Formula, Symmetry, System, Functional, Remark, Result
"reactant-side complex (gas-phase addition, WO₂Cl₂ + CH₃OH → WO(CH₃O)(OH)Cl₂)", -, singlet, ωB97X-D3(BJ), -, hydrogen–oxygen distance for the bond that the reaction cleaves 0.97 Å; hydrogen-oxygen bond order from Mayer analysis for the bond that the reaction breaks 0.94; W-O bond distance (bond that forms during the reaction) 2.25 Å; bond order (Mayer) of the W–O bond formed on going from reactants to products 0.34; H-O bond distance (bond that forms during the reaction) 3.13 Å; bond order (Mayer) of the H–O bond formed on going from reactants to products 0.00
SiH₃Cl/NbSi₂(101̄2) (Si-terminated), -, -, r2SCAN+rVV10//rev-vdW-DF2, "the same calculation in rev-vdW-DF2 missed its lab check on binding energies; some starts fell apart, so it may be short-lived", "ΔG_ads (harmonic approximation, 200 °C, 10 Pa) 0.18 eV; ΔG_ads (harmonic approximation, 300 °C, 10 Pa) 0.43 eV; ΔG_ads (harmonic approximation, 400 °C, 10 Pa) 0.68 eV"
gaseous MoH(CO)2⁻, -, "triplet, anion of: dicarbonylhydridomolybdenum", ωB97X-D3(BJ), a ground state's spin is unsure, Hirshfeld charge of the molybdenum atom 0.08 e; Hirshfeld charge of the hydrogen atom -0.31 e; net Hirshfeld charge of each carbonyl (CO) ligand -0.39 e; Hirshfeld spin density on Mo 1.83; Hirshfeld spin density on H 0.01; Hirshfeld spin density on each carbonyl ligand 0.08
"SiMe2(NMe2)2 adsorbed on hydroxylated wurtzite ZnO(10-10), with 3.0 terminal OH, 3.0 bridging OH and 3.0 H2O per nm²", -, "coverage 0.75 per nm², intact", ωB97M-V//r2SCAN+rVV10, not checked against measurements, E_ads (negative for stable adsorption) -0.82 eV
the gas-phase ion-pair formation e⁻ + HfEtCl2 → HfCl2⁻ + C2H5⁺ + e⁻, -, -, B2GP-PLYP-D3(BJ)//ωB97X-D3(BJ), not checked against measurements, "Eth (thermochemical, 0 K) 9.65 eV"
the first transition state in the aqueous cleavage of the Si-F bond of Si(OSiH3)2(OH)-F (a cluster model of fluorinated SiO2) by water, -, "3 further explicit waters, in pure water, associative path; at this point: Si-O forms", ωB97M-V/SMD//B3LYP-D4, -, WBI(Si–F_leaving) 0.55; IAO-derived charge of the silicon center 1.95 e; intrinsic atomic orbital (IAO) charge of the departing fluorine -0.61 e; Wiberg bond order of the Si–O bond being formed 0.18
PH₃ on Ir(111) bearing a (2×2) quarter layer of O at fcc sites, -, "coverage 0.98 per nm², reacted: split into PH (on Ir and O), OH (with O from the surface, unbound) and H (on Ir), 2 P-H bonds opened", rev-vdW-DF2, not checked against measurements; other products may be lower, "reaction energy for chemisorption from the gas, with reaction at the surface (negative = exothermic) -3.23 eV"
the aqueous cleavage of the Si-H bond of Si(SiH3)F2-H (a cluster model of silicon) by HF2⁻, -, "3 further explicit waters, etchant at 1 mol/L, associative path", r2SCAN-D4/SMD//B3LYP-D4, this method missed its lab check, "reactant-complex free energy at 25 °C, referenced to the free reactants 14.3 kJ mol⁻¹; relative Gibbs energy of TS1 (Si-F formation, 25 °C, separated reactants taken as zero) 16.4 kJ mol⁻¹; free-energy difference at 25 °C (first intermediate, an adduct, minus separated reactants) -8.4 kJ mol⁻¹; ΔG(separated reactants → TS2) for Si–F bond formation with transfer of H at 25 °C 21.1 kJ mol⁻¹; free energy of intermediate 2 (an adduct) with respect to the isolated reactants at 25 °C 18.0 kJ mol⁻¹; Gibbs energy of the third transition state relative to the separated reactants (Si-H breaks and H transfer, 25 °C) 7.6 kJ/mol"
"single Mo adatom on Au(1 ML, pseudomorphic)/W(110)", -, -, transition-state theory on RPBE with r2SCAN+rVV10's prefactor, "not checked against measurements; the added element's arrangement is assumed; the prefactor is assumed, and may be tenfold off", Γex per path for adatom exchange with a surface atom at 25 °C 3.5e+07 s⁻¹; Γex per path for adatom exchange with a surface atom at 100 °C 3.2e+08 s⁻¹; Γex per path for adatom exchange with a surface atom at 250 °C 3.9e+09 s⁻¹; Γex per path for adatom exchange with a surface atom at 400 °C 1.6e+10 s⁻¹
CdPd₂Ca₂, Immm, "r2SCAN structure, axes a < b < c", r2SCAN+SOC, -, Fermi velocity averaged over the Fermi surface 7.69 ×10⁵ m/s
initially unpassivated nickel (100) surface with nitrogen adsorbed to an areal density of 4.2 atoms/nm², -, "reaction NH3(g) → N(surface) + 3/2 H2(g), 0.96 nm² cell", r2SCAN+rVV10, this method missed its lab check; its electronic state is in doubt, mean energy of reaction for building up this coverage from zero -0.19 eV
monoclinic zirconium dioxide, P2₁/c, "substitutional Ti impurity at the Zr site, charge +2, spin 1, about C1 symmetry, nucleus: O with 1 Ti at 2.17 Å, 2 Zr at 2.19 to 2.20 Å and 3 O at 2.38 to 2.48 Å, 2.47 Å from the atom with the most spin", DD-PBE0 on HSE06 geometries, "a lower, rearranged state exists", "isotropic ¹⁷O HFCC -22.5 MHz; axial component of the ¹⁷O hyperfine tensor, (A∥ − A_iso)/2 -54.8 MHz; ¹⁷O NQCC -12.2 MHz; Voronoi spin population of the atom 0.726 electrons"
"bare, unpassivated (1̄11) surface of the monoclinic polymorph of HfO₂", -, "surface Hf atom (bonded to 6 O, and to N of the adsorbate; 1.3 Å below the adsorbate-free surface's top heavy atom) beside reacted trisilylamine (split into SiH3 (on O) and H6NSi2 (on Hf)), coverage 0.76 per nm²", PBEsol ΔSCF on r2SCAN+rVV10 geometries, "its lab check passed, but had no case like this; its calibration, in a metal, may not carry over; other products may be lower; less sure for a transition metal in a compound", "EB(Hf 4f7/2) (adsorbate-free surface E_vac = 0, calibrated to one experimental line) 21.00 eV"
alpha-quartz SiO2, P3221, "P on Si's site, charge 0, spin 1/2, about C2 symmetry, nucleus: P with 4 O at 1.59 to 1.67 Å, part of the defect and with the most spin", DFT-HSE06, this charge is never the stable one, Voronoi spin population of the atom 0.531 electrons; s-orbital spin population in the atom's PAW sphere 0.140 electrons; atomic p spin population ρp (PAW sphere) 0.175 electrons; d-orbital spin population in the atom's PAW sphere 0.045 electrons
cubic STO, -, "substitutional As impurity at the Sr site, in the growth that favours it most, with chemical potentials relative to the elements of 0 eV for As and -5.09 eV for Sr", r2SCAN with HSE06 band edges, not checked against measurements, defect formation energy at the valence band maximum (q = +1) -1.79 eV; midgap formation energy -0.12 eV
attack of an F⁻ ion on GeH(GeH₃)F–H (a cluster mimicking germanium) with Ge–H bond cleavage under aqueous conditions, -, "3 further explicit waters, etchant at 1 mol/L, associative path", ωB97M-V/SMD//B3LYP-D4, this method missed its lab check; a lower path may exist; ωB97M-V's barriers for Ge and SiGe are far above those from measured etch rates, contribution of the gas-phase electronic energy to Δ‡G at T = 25 °C 49.5 kJ mol⁻¹; implicit solvation contribution to the free energy barrier at 25 °C 54.0 kJ mol⁻¹; ΔZPE term of the free-energy barrier ΔG‡ at 25 °C 0.9 kJ mol⁻¹; finite-temperature enthalpy correction to the Gibbs free energy barrier (without ZPVE) at 25 °C -2.8 kJ mol⁻¹; entropy correction (-TΔS) to the Gibbs activation energy at 25 °C 61.5 kJ mol⁻¹